First-principles data

Crystal; Case; Theory; Remark; Result
clean W(110) surface; "reaction [CH3S]* + MoCl5 → Cl* + [CH3S]MoCl4* at a full inhibitor layer of methanethiol (bound by MeSH → CH3S* + ½ H2; 8.1 per nm²), 1.48 nm² slab cell, gas phase at 10 Pa"; transition-state theory on r2SCAN+rVV10; "not checked against measurements; a lower path may exist; each molecule is taken to wait as the bound ion; from a constrained structure, not a true saddle; with estimated vibrations"; log10 of the reaction probability at 400 °C -5.9
gas-phase ligand-exchange pathway from Ir(acac)(CO)2 + SiCl4 to IrCl(CO)2 + SiCl3OC(CH3)(CHC(CH3)(O)); acac: acetylacetonate; transition-state theory with Eckart tunneling on ωB97M-V//ωB97X-D3(BJ); not checked against measurements; "high-pressure-limit log₁₀(reaction efficiency per collision) at 100 °C -18.2; high-pressure-limit log₁₀(reaction efficiency per collision) at 200 °C -15.6; high-pressure-limit log₁₀(reaction efficiency per collision) at 300 °C -14.0; high-pressure-limit log₁₀(reaction efficiency per collision) at 400 °C -12.8"
amorphous Al2O3 surface bearing 7.2 OH groups per nm²; "reaction [C2H5O]* + Mo(PhEt)2 → [C2H5O]Mo(PhEt)* + PhEt (Mo(PhEt)2 = bis(ethylbenzene)molybdenum) at a full inhibitor layer of ethanol (bound by EtOH + OH* → C2H5O* + H2O; 5.4 per nm²), 1.11 nm² slab cell, gas phase at 10 Pa"; transition-state theory on HSE06-D3(BJ)//r2SCAN+rVV10; "not checked against measurements; an unconfirmed saddle; one patch of a glass that a learned potential made; the slab has a lower form; with estimated vibrations"; log10 of the reaction probability at 250 °C -28.7
the gas-phase reaction WF6 + Si(OCH3)(OSiH3)3 → W(CH3O)F5 + SiF(OSiH3)3; "second reactant: a molecular model of a methoxy group; surface modeled: silica"; transition-state theory with Eckart tunneling on ωB97M-V//ωB97X-D3(BJ); "not checked against measurements; part of the path wasn't followed, so the barrier may be higher"; "high-pressure-limit log₁₀(reaction efficiency per collision) at 100 °C -14.5; high-pressure-limit log₁₀(reaction efficiency per collision) at 200 °C -13.0; high-pressure-limit log₁₀(reaction efficiency per collision) at 300 °C -12.0; high-pressure-limit log₁₀(reaction efficiency per collision) at 400 °C -11.3"
gas-phase reaction Si(OCH3)3(CH2CH2CH3) + Si(NH2)4 → Si(NH2)3(NHSi(OCH3)2(CH2CH2CH3)) + CH3OH; "second reactant: a molecular model of an amino group; surface modeled: silicon nitride"; transition-state theory with Eckart tunneling on ωB97M-V//ωB97X-D3(BJ); not checked against measurements; "high-pressure-limit log₁₀(reaction efficiency per collision) at 100 °C -22.1; high-pressure-limit log₁₀(reaction efficiency per collision) at 200 °C -19.0; high-pressure-limit log₁₀(reaction efficiency per collision) at 300 °C -16.9; high-pressure-limit log₁₀(reaction efficiency per collision) at 400 °C -15.4"
TiN (100), bare; "reaction [CH3O]* + Ru(tmm)(CO)3 → [CH3O]Ru(tmm)(CO)2* + CO (Ru(tmm)(CO)3 = tricarbonyl(trimethylenemethane)ruthenium) at a full inhibitor layer of trimethoxy(propyl)silane (bound by Si(nPr)(OMe)3 → SiC5H13O2* + CH3O*; 1.7 per nm²), 1.78 nm² slab cell, gas phase at 10 Pa"; transition-state theory on r2SCAN+rVV10; "not checked against measurements; from a constrained structure, not a true saddle; the constraint may raise the top; with estimated vibrations"; log10 of the reaction probability at 250 °C -21.8
amorphous MoO3 with 4.1 OH/nm² (model of the native oxide on Mo); reaction O-H* + Hf(NEtMe)4 → O-Hf(NEtMe)3* + HNEtMe (Hf(NEtMe)4 = tetrakis(ethylmethylamido)hafnium), 1.46 nm² slab cell, gas phase at 10 Pa; transition-state theory on r2SCAN+rVV10; "this method missed its lab check on sticking probabilities; an upper limit; no saddle was found; one patch of a glass that a learned potential made"; log10 of the reaction probability at 250 °C 0.0
hydroxylated monoclinic ZrO2 (-111) surface with a bridging OH density of 4.5 nm⁻²; "reaction O-H* + Hf(NMe2)4 → O-Hf(NMe2)3* + HNMe2 (Hf(NMe2)4 = tetrakis(dimethylamido)hafnium) at a full inhibitor layer of aniline (bound by aniline + OH* → C6H6N* + H2O; 2.3 per nm²), less one molecule per cell,, 1.33 nm² slab cell, gas phase at 10 Pa"; transition-state theory on HSE06-D3(BJ)//r2SCAN+rVV10; "not checked against measurements; other bonds change too; with estimated vibrations"; log10 of the reaction probability at 250 °C 0.0
abstraction SiF4(g) + H(g) → SiF3(g) + HF(g); -; transition-state theory with Eckart tunneling on ωB97M-V//ωB97X-D3(BJ); -; "high-pressure-limit log₁₀(reaction efficiency per collision) at 100 °C -26.7; high-pressure-limit log₁₀(reaction efficiency per collision) at 200 °C -21.3; high-pressure-limit log₁₀(reaction efficiency per collision) at 300 °C -17.8; high-pressure-limit log₁₀(reaction efficiency per collision) at 400 °C -15.3"
gas-phase reaction Ru(EtCp)(dmpd) + Si(NH2)4 → Ru(NHSi(NH2)3)(dmpd) + EtCpH; "second reactant: a molecular model of an amino group; surface modeled: silicon nitride; EtCpH: 1-ethylcyclopentadiene, dmpd: 2,4-dimethylpentadienyl"; transition-state theory with Eckart tunneling on ωB97M-V//ωB97X-D3(BJ); "not checked against measurements; another of the model's groups binds in the highest saddle, which may lie too low"; "high-pressure-limit log₁₀(reaction efficiency per collision) at 100 °C -29.5; high-pressure-limit log₁₀(reaction efficiency per collision) at 200 °C -24.8; high-pressure-limit log₁₀(reaction efficiency per collision) at 300 °C -21.7; high-pressure-limit log₁₀(reaction efficiency per collision) at 400 °C -19.5"
amorphous WO3 slab with a surface OH density of 4.1 per nm², modeling the native oxide on tungsten; reaction Ru(cymene)(chd) → Ru(cymene)* + chd (Ru(cymene)(chd) = (1,3-cyclohexadiene)(p-cymene)ruthenium), 1.46 nm² slab cell, gas phase at 10 Pa; transition-state theory on HSE06-D3(BJ)//r2SCAN+rVV10; "r2SCAN+rVV10 missed its lab check on sticking probabilities; a lower path may exist; an upper limit; from a constrained structure, not a true saddle; its electronic state is in doubt; one patch of a glass that a learned potential made; with estimated vibrations"; log10 of the reaction probability at 250 °C -14.2
amorphous TiO2 surface bearing 4.1 OH groups per nm²; "reaction O-H* + Ru(EtCp)2 → O-Ru(EtCp)* + EtCpH (Ru(EtCp)2 = bis(ethylcyclopentadienyl)ruthenium) at a full inhibitor layer of bis(dimethylamino)dimethylsilane (bound by SiMe2(NMe2)2 + H* → SiC4H12N* + C2H7N; 2.0 per nm²), 1.46 nm² slab cell, gas phase at 10 Pa"; transition-state theory on optB88-vdW//r2SCAN+rVV10; "not checked against measurements; no saddle was found; one patch of a glass that a learned potential made; the products lie above the transition state; with estimated vibrations"; log10 of the reaction probability at 250 °C -16.0
amorphous Ta2O5 with 4.7 OH per nm²; "reaction [C4H9S]* + MoCl5 → Cl* + [C4H9S]MoCl4 at a full inhibitor layer of butanethiol (bound by BuSH + OH* → C4H9S* + H2O; 3.1 per nm²), 1.27 nm² cell, gas at 10 Pa"; transition-state theory on HSE06-D3(BJ)//r2SCAN+rVV10; "not checked against measurements; a higher saddle may lie on the way; from a constrained structure, not a true saddle; one patch of a glass that a learned potential made; other bonds change too; the products lie above the transition state; the slab has a lower form; with estimated vibrations"; log10 of the reaction probability at 400 °C 0.0
MoO2Br2 + HCl → MoO(OH)Br2Cl (addition, gas phase); -; transition-state theory with Eckart tunneling on ωB97M-V//ωB97X-D3(BJ); "not checked against measurements; part of the path wasn't followed, so the barrier may be higher; may be far slower at low pressure"; "high-pressure-limit log₁₀(reaction efficiency per collision) at 100 °C -13.4; high-pressure-limit log₁₀(reaction efficiency per collision) at 200 °C -11.5; high-pressure-limit log₁₀(reaction efficiency per collision) at 300 °C -10.2; high-pressure-limit log₁₀(reaction efficiency per collision) at 400 °C -9.3"
gas-phase reaction Hf(N(CH3)2)3Cp + Si(NH2)4 → Hf(NHSi(NH2)3)(N(CH3)2)3 + CpH; "second reactant: a molecular model of an amino group; surface modeled: silicon nitride"; transition-state theory with Eckart tunneling on ωB97M-V//ωB97X-D3(BJ); "not checked against measurements; another of the model's groups binds in the highest saddle, which may lie too low"; "high-pressure-limit log₁₀(reaction efficiency per collision) at 100 °C -16.5; high-pressure-limit log₁₀(reaction efficiency per collision) at 200 °C -14.6; high-pressure-limit log₁₀(reaction efficiency per collision) at 300 °C -13.3; high-pressure-limit log₁₀(reaction efficiency per collision) at 400 °C -12.4"
gas-phase abstraction Ir(acac)(cod) + H → Ir(cyclo[CH2CH2CHCHCH2CHCHCH])(acac) + H2; acac: acetylacetonate, cod: 1,5-cyclooctadiene; transition-state theory with Eckart tunneling on ωB97M-V//ωB97X-D3(BJ); not checked against measurements; "high-pressure-limit log₁₀(reaction efficiency per collision) at 100 °C -4.4; high-pressure-limit log₁₀(reaction efficiency per collision) at 200 °C -3.9; high-pressure-limit log₁₀(reaction efficiency per collision) at 300 °C -3.6; high-pressure-limit log₁₀(reaction efficiency per collision) at 400 °C -3.3"
amorphous HfO2 surface bearing 6.7 OH groups per nm²; reaction O-H* + MoCl5 → O-MoCl4* + HCl, 1.19 nm² slab cell, gas phase at 10 Pa; transition-state theory on optB88-vdW//r2SCAN+rVV10; "r2SCAN+rVV10 missed its lab check on sticking probabilities; one patch of a glass that a learned potential made; the saddle may be that of another motion; with estimated vibrations"; log10 of the reaction probability at 250 °C 0.0
amorphous SiO2 surface bearing 4.1 OH groups per nm²; "reaction [C4H9O3P]H* + Hf(OtBu)4 → [C4H9O3P]Hf(OtBu)3* + tBuOH (Hf(OtBu)4 = tetrakis(tert-butoxo)hafnium) at a full inhibitor layer of butylphosphonic acid (bound by BuPO3H2 + OH* → PC4H10O3* + H2O; 3.4 per nm²), 1.45 nm² slab cell, gas phase at 10 Pa"; transition-state theory on optB88-vdW//r2SCAN+rVV10; "not checked against measurements; from a constrained structure, not a true saddle; one patch of a glass that a learned potential made; the slab has a lower form; the top may be a constrained point on the way into the layer; with estimated vibrations"; log10 of the reaction probability at 250 °C -4.0
bare Ru(0001); reaction Mo(C6H6)2 → C12H11Mo* + H* (by C-H scission), 1.01 nm² cell, gas at 10 Pa; transition-state theory on r2SCAN+rVV10; "this method missed its lab check on sticking probabilities; a structure isn't fully relaxed; crowded by its periodic images"; log10 of the reaction probability at 250 °C 0.0
Ni(CH2CHCH2)2 + SiH4 → Ni(CH2CHCH2)(SiH3) + CH3CHCH2 (silylation, gas phase); -; transition-state theory with Eckart tunneling on ωB97M-V//ωB97X-D3(BJ); not checked against measurements; "high-pressure-limit log₁₀(reaction efficiency per collision) at 100 °C -12.6; high-pressure-limit log₁₀(reaction efficiency per collision) at 200 °C -10.7; high-pressure-limit log₁₀(reaction efficiency per collision) at 300 °C -9.4; high-pressure-limit log₁₀(reaction efficiency per collision) at 400 °C -8.5"
a-Si3N4 with 4.3 NH2/nm² and 4.3 NH/nm²; "reaction N-H* + HfCp(NMe2)3 → N-Hf(C5H5)(NMe2)2* + HNMe2 (HfCp(NMe2)3 = (cyclopentadienyl)tris(dimethylamido)hafnium) at a full inhibitor layer of methanesulfonic acid (bound by MeSO3H + NH2* → CH3SO3* + NH3; 3.4 per nm²), less one molecule per cell,, 1.16 nm² slab cell, gas phase at 10 Pa"; transition-state theory on optB88-vdW//r2SCAN+rVV10; "not checked against measurements; its edge-sharing tetrahedra may be unusually reactive; no saddle was found; one patch of a glass that a learned potential made; the products lie above the transition state; the slab has a lower form; with estimated vibrations"; log10 of the reaction probability at 250 °C -16.8
MoO2I2 + SiH4 → MoH(O)(SiH3O)I2 (addition, gas phase); -; transition-state theory with Eckart tunneling on ωB97M-V//ωB97X-D3(BJ); "not checked against measurements; may be far slower at low pressure"; "high-pressure-limit log₁₀(reaction efficiency per collision) at 100 °C -16.2; high-pressure-limit log₁₀(reaction efficiency per collision) at 200 °C -13.7; high-pressure-limit log₁₀(reaction efficiency per collision) at 300 °C -12.0; high-pressure-limit log₁₀(reaction efficiency per collision) at 400 °C -10.8"
gas-phase reaction between SiF4 and SiH3 yielding SiF3 and SiH3F by abstraction; -; transition-state theory with Eckart tunneling on ωB97M-V//ωB97X-D3(BJ); -; "high-pressure-limit log₁₀(reaction efficiency per collision) at 100 °C -19.7; high-pressure-limit log₁₀(reaction efficiency per collision) at 200 °C -16.2; high-pressure-limit log₁₀(reaction efficiency per collision) at 300 °C -13.9; high-pressure-limit log₁₀(reaction efficiency per collision) at 400 °C -12.3"
gas-phase oxidative addition RhCp + CH4 → RhH(CH3)Cp; -; transition-state theory with Eckart tunneling on ωB97M-V//ωB97X-D3(BJ); "this method missed its lab check on rates; needs a change of spin, so may be far slower; may be far slower at low pressure"; "log10 of the fraction of collisions leading to reaction at 100 °C (singlet path, high-pressure limit) -5.7; log10 of the fraction of collisions leading to reaction at 200 °C (singlet path, high-pressure limit) -5.2; log10 of the fraction of collisions leading to reaction at 300 °C (singlet path, high-pressure limit) -4.9; log10 of the fraction of collisions leading to reaction at 400 °C (singlet path, high-pressure limit) -4.7"
amorphous Si2N2O with surface coverages of 1.7 nm⁻² for NH2, 3.4 nm⁻² for OH and 3.4 nm⁻² for NH; "reaction O-H* + HfCl4 → O-HfCl3* + HCl at a full inhibitor layer of (dimethylamino)trimethylsilane (bound by SiMe3(NMe2) + H* → SiC3H9* + C2H7N; 2.5 per nm²), less one molecule per cell,, 1.18 nm² slab cell, gas phase at 10 Pa"; transition-state theory on ωB97M-V//r2SCAN+rVV10; "not checked against measurements; its edge-sharing tetrahedra may be unusually reactive; no saddle was found; one patch of a glass that a learned potential made; the products lie above the transition state; the slab has a lower form; with estimated vibrations"; log10 of the reaction probability at 250 °C -0.9
the gas-phase ligand exchange WF6 + AlCl3 → WClF5 + AlCl2F; -; transition-state theory with Eckart tunneling on ωB97M-V//ωB97X-D3(BJ); "not checked against measurements; a lower saddle may exist"; "high-pressure-limit log₁₀(reaction efficiency per collision) at 100 °C -10.8; high-pressure-limit log₁₀(reaction efficiency per collision) at 200 °C -9.7; high-pressure-limit log₁₀(reaction efficiency per collision) at 300 °C -8.9; high-pressure-limit log₁₀(reaction efficiency per collision) at 400 °C -8.4"
gas-phase reaction Si(OCH3)3(CH2CH2CH3) + cyclo[OSiH2OSiH2OSiH2] → Si(OCH3)2(CH2CH2CH3)(OSiH2OSiH2OSiH2OCH3); "second reactant: a molecular model of a siloxane ring of three Si; surface modeled: silica"; transition-state theory with Eckart tunneling on ωB97M-V//ωB97X-D3(BJ); "not checked against measurements; a lower saddle may exist"; "high-pressure-limit log₁₀(reaction efficiency per collision) at 100 °C -13.2; high-pressure-limit log₁₀(reaction efficiency per collision) at 200 °C -12.0; high-pressure-limit log₁₀(reaction efficiency per collision) at 300 °C -11.2; high-pressure-limit log₁₀(reaction efficiency per collision) at 400 °C -10.6"
clean Co(0001) surface; "reaction Ru(tmm)(CO)3 → Ru(tmm)(CO)2* + CO* (Ru(tmm)(CO)3 = tricarbonyl(trimethylenemethane)ruthenium) at a full inhibitor layer of aniline (bound by aniline → C6H6N* + ½ H2; 2.0 per nm²), less one molecule per cell,, 1.47 nm² slab cell, gas phase at 10 Pa"; transition-state theory on rev-vdW-DF2//r2SCAN+rVV10; "not checked against measurements; from a constrained structure, not a true saddle; with estimated vibrations"; log10 of the reaction probability at 250 °C 0.0
the gas-phase protolysis TaI5 + CH3OH → Ta(CH3O)I4 + HI; -; transition-state theory with Eckart tunneling on ωB97M-V//ωB97X-D3(BJ); this method missed its lab check on rates; "high-pressure-limit log₁₀(reaction efficiency per collision) at 100 °C -4.1; high-pressure-limit log₁₀(reaction efficiency per collision) at 200 °C -4.3; high-pressure-limit log₁₀(reaction efficiency per collision) at 300 °C -4.3; high-pressure-limit log₁₀(reaction efficiency per collision) at 400 °C -4.4"
MoF6 + Si2H6 → Mo(SiH3)F5 + SiH3F (silylation, gas phase); -; transition-state theory with Eckart tunneling on ωB97M-V//ωB97X-D3(BJ); not checked against measurements; "high-pressure-limit log₁₀(reaction efficiency per collision) at 100 °C -28.3; high-pressure-limit log₁₀(reaction efficiency per collision) at 200 °C -23.4; high-pressure-limit log₁₀(reaction efficiency per collision) at 300 °C -20.2; high-pressure-limit log₁₀(reaction efficiency per collision) at 400 °C -18.0"
gas-phase ligand exchange between SiHCl3 and SiH(CH3)3 to form SiH2Cl2 and SiCl(CH3)3; -; transition-state theory with Eckart tunneling on ωB97M-V//ωB97X-D3(BJ); not checked against measurements; "high-pressure-limit log₁₀(reaction efficiency per collision) at 100 °C -27.1; high-pressure-limit log₁₀(reaction efficiency per collision) at 200 °C -22.5; high-pressure-limit log₁₀(reaction efficiency per collision) at 300 °C -19.5; high-pressure-limit log₁₀(reaction efficiency per collision) at 400 °C -17.4"
formation of AlH(N(CH3)2)(CH3) and SiH3CH3 from AlH(CH3)2 and SiH3N(CH3)2 by gas-phase ligand exchange; -; transition-state theory with Eckart tunneling on ωB97M-V//ωB97X-D3(BJ); "not checked against measurements; overstated, as the saddle lies below the reactants"; "high-pressure-limit log₁₀(reaction efficiency per collision) at 100 °C -8.9; high-pressure-limit log₁₀(reaction efficiency per collision) at 200 °C -8.6; high-pressure-limit log₁₀(reaction efficiency per collision) at 300 °C -8.3; high-pressure-limit log₁₀(reaction efficiency per collision) at 400 °C -8.1"